First-principles data

r2SCAN+rVV10 gives a free-standing (-101) slab of monoclinic (P21/c) Hf0.5Zr0.5O2 with 8 cation layers (Hf and Zr in alternate planes, with 3 × (O added as a peroxide) on each face per 35 Å² cell) (remark: not checked against measurements) a mean effective coordination number CN_eff for cation plane 1 from the top surface and its counterpart from the bottom surface of 7.2, a mean effective coordination number CN_eff for cation plane 2 from the top surface and its counterpart from the bottom surface of 7.2, a mean effective coordination number CN_eff for cation plane 3 from the top surface and its counterpart from the bottom surface of 6.7 and a mean effective coordination number CN_eff for cation plane 4 from the top surface and its counterpart from the bottom surface of 6.7.
r2SCAN+rVV10 gives an isolated slab with 4 metal-atom layers built from bulk ferroelectric Pca21 ZrO2 in the (011) orientation (polar axis c, with 3 H2O taken up on each face and 1 × (H⁺ taken off on the positive face and H⁺ added on the negative face) per 38 Å² cell) (remark: not checked against measurements) an ECoN in cation layer 1 (numbered from the positive face of the polarization) of 6.3, an ECoN in cation layer 2 (numbered from the positive face of the polarization) of 6.8, an ECoN in cation layer 3 (numbered from the positive face of the polarization) of 6.7 and an ECoN in cation layer 4 (numbered from the positive face of the polarization) of 6.3.
r2SCAN+rVV10 predicts that a free-standing (110) slab of monoclinic (P21/c) HfO2 with 10 cation layers (bare) (remark: not checked against measurements) has a mean effective coordination number CN_eff for cation plane 1 from the top surface and its counterpart from the bottom surface of 5.3, a mean effective coordination number CN_eff for cation plane 2 from the top surface and its counterpart from the bottom surface of 6.5, a mean effective coordination number CN_eff for cation plane 3 from the top surface and its counterpart from the bottom surface of 6.7, a mean effective coordination number CN_eff for cation plane 4 from the top surface and its counterpart from the bottom surface of 6.7 and a mean effective coordination number CN_eff for cation plane 5 from the top surface and its counterpart from the bottom surface of 6.8.